Crystal, Symmetry, Functional, Result
C15 Al2Ca, Fd-3m, DFT (PBE), density of states N(E) averaged over approximately EF ± 0.2 eV 0.471 states/eV per atom
ScBN2, P-6m2, DFT-LDA, density of states N(E) averaged over approximately EF ± 0.2 eV 0.460 states/eV per atom; average band velocity magnitude at EF 1.690 10⁵ m/s